DFT results

* YCoH4 (No. 63): DFT-r2SCAN mean Bader charge (Y) 1.93 e, mean Bader charge (Co) 0.23 e, mean Bader charge (H) -0.54 e
* WNi4Rh (C2/m): DFT-r2SCAN mean Bader charge (W) 0.84 e, mean Bader charge (Ni) -0.10 e, mean Bader charge (Rh) -0.43 e
* ordered GeSe0.8S0.2 (No. 12): DFT-r2SCAN mean Bader charge (Ge) 0.75 e, mean Bader charge (Se) -0.72 e, mean Bader charge (S) -0.88 e
* Na2Mn2Fe(PO4)3 (C2): r2SCAN+U mean Bader charge (Na) 0.90 e, mean Bader charge (Mn) 1.61 e, mean Bader charge (Fe) 2.01 e, mean Bader charge (P) 3.87 e, mean Bader charge (O) -1.55 e
* CaFePuO6 (No. 163): r2SCAN+U mean Bader charge (Ca) 1.67 e, mean Bader charge (Fe) 1.92 e, mean Bader charge (Pu) 2.75 e, mean Bader charge (O) -1.06 e
* BiSb2 (No. 164): r2SCAN+rVV10 mean Bader charge (Bi) 0.11 e, mean Bader charge (Sb) -0.05 e
* Ca3PtIn5 (No. 189): DFT-r2SCAN mean Bader charge (Ca) 1.35 e, mean Bader charge (Pt) -1.57 e, mean Bader charge (In) -0.50 e
* Y2MnInC (No. 123): DFT-r2SCAN mean Bader charge (Y) 1.63 e, mean Bader charge (Mn) 0.41 e, mean Bader charge (In) -1.61 e, mean Bader charge (C) -2.06 e
* La3ReO8 (No. 63): DFT-r2SCAN mean Bader charge (La) 2.19 e, mean Bader charge (Re) 3.11 e, mean Bader charge (O) -1.21 e
* TlAg2MnCl6 (No. 1): r2SCAN+U+rVV10 mean Bader charge (Tl) 0.77 e, mean Bader charge (Ag) 0.74 e, mean Bader charge (Mn) 1.47 e, mean Bader charge (Cl) -0.62 e
* C15H14F2O3S (No. 2): r2SCAN+rVV10 mean Bader charge (C) 0.08 e, mean Bader charge (H) 0.07 e, mean Bader charge (O) -1.33 e, mean Bader charge (S) 3.25 e, mean Bader charge (F) -0.69 e
* Y5Ni2Bi (No. 140): DFT-r2SCAN mean Bader charge (Y) 1.29 e, mean Bader charge (Ni) -2.17 e, mean Bader charge (Bi) -2.11 e
* L21 Ru2MnGe: DFT-r2SCAN mean Bader charge (Ru) -0.52 e, mean Bader charge (Mn) 0.80 e, mean Bader charge (Ge) 0.23 e
* LaBi3Mn4O12 (No. 6): r2SCAN+U mean Bader charge (La) 2.16 e, mean Bader charge (Bi) 1.97 e, mean Bader charge (Mn) 1.81 e, mean Bader charge (O) -1.27 e
* V(OH)3 (No. 2): r2SCAN+U mean Bader charge (V) 2.01 e, mean Bader charge (O) -1.28 e, mean Bader charge (H) 0.61 e
* SrCoF6 (No. 12): r2SCAN+U mean Bader charge (Sr) 1.78 e, mean Bader charge (Co) 2.01 e, mean Bader charge (F) -0.63 e